First-principles data

La3Ru2NiSn3 (P-62m) | LDA | D(E) averaged from about 0.2 eV below to about 0.2 eV above EF: 0.630 states/eV per atom
LaRuVSi2 (I-4m2) | r2SCAN+SOC | D(E) averaged from about 0.2 eV below to about 0.2 eV above EF: 0.682 states/eV per atom | largest local magnetic moment (spin contribution): 1.247 μB | magnitude of the largest atomic orbital magnetic moment: 0.009 μB
Yb3InC (Pm-3m) | SCAN | D(E) averaged from about 0.2 eV below to about 0.2 eV above EF: 1.443 states/eV per atom
HfPdAg (I4mm) | PBEsol | D(E) averaged from about 0.2 eV below to about 0.2 eV above EF: 0.375 states/eV per atom | mean Fermi velocity ⟨vF⟩: 5.255 10⁵ m/s
Mg2Ni (I4/mcm) | PBEsol (remark: doubtful) | D(E) averaged from about 0.2 eV below to about 0.2 eV above EF: 0.366 states/eV per atom
TiPt2Al5 (I4/mmm), uniaxial strain ε = +2.4% along [100] | MN12-L | D(E) averaged from about 0.2 eV below to about 0.2 eV above EF: 0.280 states/eV per atom
Fe2Pd3Ni3 (Pmmm), -2% biaxial strain in the (001) plane | HISS | D(E) averaged from about 0.2 eV below to about 0.2 eV above EF: 0.253 states/eV per atom | spin polarisation near the Fermi level: -24.66 % | largest local magnetic moment (spin contribution): 3.531 μB
Ta7Ni (I4/mmm), on the lattice of V7Ni | PBEsol | D(E) averaged from about 0.2 eV below to about 0.2 eV above EF: 0.583 states/eV per atom
MgLa2CrO6 (R-3), (0001) plane strained biaxially by +1.6% | revTPSS | D(E) averaged from about 0.2 eV below to about 0.2 eV above EF: 0.515 states/eV per atom | spin polarisation near the Fermi level: 100 % | largest local magnetic moment (spin contribution): 1.936 μB | elastic strain energy: 5.694 meV/atom | average in-plane stress (σxx + σyy)/2 (tensile > 0): 5.008 GPa
AuSe (I4/m) | SCAN | D(E) averaged from about 0.2 eV below to about 0.2 eV above EF: 0.264 states/eV per atom
Fe7Co2 (P-3m1), (0001) plane strained biaxially by +1% | r2SCAN | D(E) averaged from about 0.2 eV below to about 0.2 eV above EF: 0.347 states/eV per atom | spin polarisation near the Fermi level: -29.06 % | largest local magnetic moment (spin contribution): 2.837 μB
HfNiSi3 (P2/m), (100) plane strained biaxially by +1.6% | PBEsol | D(E) averaged from about 0.2 eV below to about 0.2 eV above EF: 0.205 states/eV per atom | elastic strain energy: 7.547 meV/atom | average in-plane stress (σxx + σyy)/2 (tensile > 0): 5.078 GPa
RhRu7 (P-6m2), at 10 GPa | WC | D(E) averaged from about 0.2 eV below to about 0.2 eV above EF: 1.393 states/eV per atom
LaAgC (P4/nmm) | mBEEF | D(E) averaged from about 0.2 eV below to about 0.2 eV above EF: 0.484 states/eV per atom
ScHfCoZn (P4mm) | r2SCAN | D(E) averaged from about 0.2 eV below to about 0.2 eV above EF: 0.553 states/eV per atom | mean Fermi velocity ⟨vF⟩: 3.531 10⁵ m/s | spin polarisation near the Fermi level: 15.41 % | largest local magnetic moment (spin contribution): 1.414 μB
Co2LiSi (Fm-3m) | HSE06 | D(E) averaged from about 0.2 eV below to about 0.2 eV above EF: 0.242 states/eV per atom | mean Fermi velocity ⟨vF⟩: 8.385 10⁵ m/s | VRH shear modulus G: 147.6 GPa | polycrystalline Young's modulus (Hill): 354.8 GPa | C11: 381.9 GPa | C12: 106.2 GPa
NiRuF6 (P312), uniaxial strain ε = -2% along [1-100] | AM05 | D(E) averaged from about 0.2 eV below to about 0.2 eV above EF: 0.590 states/eV per atom | spin polarisation near the Fermi level: -99.48 % | largest local magnetic moment (spin contribution): 1.640 μB
Ni5GaP (P4/mmm) | LDA | D(E) averaged from about 0.2 eV below to about 0.2 eV above EF: 0.181 states/eV per atom
InBi (P4/mmm) | r2SCAN | D(E) averaged from about 0.2 eV below to about 0.2 eV above EF: 0.555 states/eV per atom
Mn5Fe (Cm), under biaxial strain of +1.6% in the (100) plane, other dimensions fixed | HSEsol | D(E) averaged from about 0.2 eV below to about 0.2 eV above EF: 0.835 states/eV per atom
TiCuPt3Al (Amm2) | SOGGA | D(E) averaged from about 0.2 eV below to about 0.2 eV above EF: 0.591 states/eV per atom
U2RhC2 (I4/mmm) | r2SCAN | D(E) averaged from about 0.2 eV below to about 0.2 eV above EF: 0.793 states/eV per atom | spin polarisation near the Fermi level: 74.24 % | largest local magnetic moment (spin contribution): 1.175 μB
TaNbPt (P4/nmm) | LDA | D(E) averaged from about 0.2 eV below to about 0.2 eV above EF: 0.793 states/eV per atom
Fe3Cu2Co2 (C2/m) | r2SCAN | D(E) averaged from about 0.2 eV below to about 0.2 eV above EF: 0.661 states/eV per atom | spin polarisation near the Fermi level: -65.00 % | largest local magnetic moment (spin contribution): 2.954 μB